First-principles data

Compound  Space group  Case  Theory  Remark  Result
cubic Cs₃SO₄F  P-43m, no. 215  neutral O self-interstitial, 36-atom cell  optPBE-vdW  -  total spin moment ms of the cell 2 Bohr magnetons
rhombohedral Y₂PTe  R-3m, no. 166  neutral P vacancy, 28-atom cell  r2SCAN  -  average nearest-neighbor outward relaxation at the defect site 0.091 angstrom; maximum atomic displacement in the host lattice 0.093 angstrom
tetragonal Hf₂Au₃  P4/nmm, no. 129  -  MACE-MPA-0 (machine-learned potential)  -  formation enthalpy -0.54 eV per atom
cubic ZrBi  P2₁3, no. 198  -  PBEsol  -  density of electronic states g(E) within roughly 0.4 eV on either side of the Fermi level 0.501 states/eV per atom
Cu2HgI4  P-42m  Br substituting for I, 1 in 16  PET-MAD-S 1.6 (machine-learned potential)  -  substitution energy -0.21 eV
Sr3YZn4  P4/mmm  (110) surface, 13.2 Å film  vdW-DF-C09  -  density of electronic states g(E) within roughly 0.2 eV on either side of the Fermi level 0.788 states/eV per atom
orthorhombic BaGa₄O₇  Pmn2₁, no. 31  substitutional Pb on the Ga site (site 2 of 2), 1 in 16  r²SCANh  -  calculated HOMO-LUMO energy gap ΔEHL 1.570 eV; total spin moment ms of the cell 1 Bohr magnetons; maximum atom-resolved spin moment 0.314 Bohr magnetons
tetragonal BaPbNb₂O₆  P4/mmm, no. 123  -  PBEsol  -  density of electronic states g(E) within roughly 0.4 eV on either side of the Fermi level 0.294 states/eV per atom
tetragonal La₂GaAl₇  P-4m2, no. 115  neutral Al vacancy (site 2 of 5), 30-atom cell  r2SCAN  -  average nearest-neighbor outward relaxation at the defect site -0.328 angstrom; maximum atomic displacement in the host lattice 0.333 angstrom
tetragonal SnS₂  I4₁/amd, no. 141  substitutional Pb on the Sn site, 1 in 8  HSE06  doubtful: it includes the strain energy of another functional's geometry  substitution energy 1.42 eV
tetragonal BeZn₃Se₄  I-42m, no. 121  (100) face, 5.5 Å film  HSEsol  -  conduction band minimum below the vacuum level 4.84 eV
PtAu3  I4/mmm  (100) surface, 10.3 Å film  r²SCAN+SOC  doubtful: it includes the strain energy of another functional's geometry  E_surf 1.36 J/m2